Computed values

[vdW-DF3-opt2] tetragonal Ti6Nb4CoPd (I4/mmm, no. 139): average DOS within approximately ±0.4 eV of the Fermi level = 1.280 states/eV per atom
[LDA] hexagonal SrAg4Hg (P-6m2, no. 187): atomic volume = 20.8 Å³/atom
[r²SCAN] monoclinic Ca3PCl3 (Pm, no. 6), in the unit cell of Cd3PCl3: calculated band gap = 2.32 eV
[PBEsol] monoclinic SrBaO4 (C2/m, no. 12): wavenumber of the lowest-lying optical phonon at the Brillouin zone centre (negative if imaginary) = 52.94 cm⁻¹, mean electronic dielectric constant ε_∞ = 3.548, isotropically averaged refractive index n(λ → ∞) = 1.884
[PBEsol+DMFT] ScPtRhIn (F-43m): largest paramagnetic-state d-shell local moment at long times = 0.131 μ_B, largest instantaneous d-shell magnetic moment = 1.160 μ_B, quasiparticle mass renormalization = 1.092
[r²SCAN] orthorhombic ScSbO4 (Cmmm, no. 65), -1.6% strain applied along the [010] axis: calculated band gap = 2.23 eV
[CAM-B3LYP] Rb2InBiBr4Cl2 (P1): calculated band gap = 5.18 eV
[PBEsol] cubic HfFeCoGa (F-43m, no. 216): incompressibility = 202 GPa
[PET-MAD-S 1.6 (machine-learned potential)] orthorhombic W3VC4 (Amm2, no. 38): incompressibility = 310 GPa
[HISS+SOC] TiCoSb (P4/nmm): atomic volume = 15.6 Å³/atom
[r²SCAN] orthorhombic BaPb3Te4 (Cmmm, no. 65) (remark: doubtful): electron effective mass = 0.16 m₀
[PBEsol+SOC] cubic TiFeNiAl (F-43m, no. 216), biaxial ε_∥ = +4.5%, (001) plane: average DOS within approximately ±0.2 eV of the Fermi level = 0.738 states/eV per atom, maximum site-projected spin moment = 0.273 μ_B, maximum absolute site-resolved orbital moment m_orb = 0.009 μ_B